r2SCAN meta-GGA predicts that the (301) facet of tetragonal Ta4Nb4Mo in #139 has a surface energy γ of 2.45 J/m².